Computed values

Q: What does ωB97M-V//ωB97X-D3(BJ) give for gaseous Si(CH2SiMe3)(OMe)3 (name: trimethoxy(trimethylsilylmethyl)silane)?
A: The cation relaxation energy, E(relaxed) − E(at neutral geometry), for a cation in loosely bound fragments is -1.46 eV.

Task: estimate the ωB97M-V//ωB97X-D3(BJ) result for gaseous MoOCl(NEt2) (name: chloro(diethylamido)oxomolybdenum) (remark: a ground state's spin is unsure; spin-contaminated).
Answer: cation relaxation energy (E_relaxed − E_neutral geometry) -0.60 eV

Q: What does ωB97M-V//ωB97X-D3(BJ) give for gaseous As(CF3) (name: (trifluoromethyl)arsenic)?
A: The ΔE for cation relaxation from the neutral equilibrium structure to a rearranged structure is -1.43 eV and the anion relaxation energy (E_relaxed − E_neutral geometry) is -0.12 eV.

Q: What does ωB97M-V//ωB97X-D3(BJ) give for gaseous P(CF3) (name: (trifluoromethyl)phosphorus)?
A: The ΔE for cation relaxation from the neutral equilibrium structure to a rearranged structure is -2.49 eV and the anion relaxation energy (E_relaxed − E_neutral geometry) is -0.15 eV.

Task: estimate the ωB97M-V//ωB97X-D3(BJ) result for gaseous Nb(NMe2)5 (name: pentakis(dimethylamido)niobium).
Answer: cation relaxation energy (E_relaxed − E_neutral geometry) -0.87 eV

Task: estimate the ωB97M-V//ωB97X-D3(BJ) result for gaseous CF2ICF2I (name: tetrafluoro-1,2-diiodoethane).
Answer: ΔE for cation relaxation from the neutral equilibrium structure to a rearranged structure -0.84 eV and change in anion energy upon optimization from the neutral structure to loosely bound fragments -1.41 eV

Q: What does ωB97M-V//ωB97X-D3(BJ) give for gaseous HfCl(NH2)3 (name: triamidochlorohafnium)?
A: The cation relaxation energy (E_relaxed − E_neutral geometry) is -0.87 eV.

Q: What does ωB97M-V//ωB97X-D3(BJ) give for gaseous MoO2(NMe2) (name: (dimethylamido)dioxomolybdenum)?
A: The cation relaxation energy (E_relaxed − E_neutral geometry) is -0.32 eV and the anion relaxation energy (E_relaxed − E_neutral geometry) is -0.14 eV.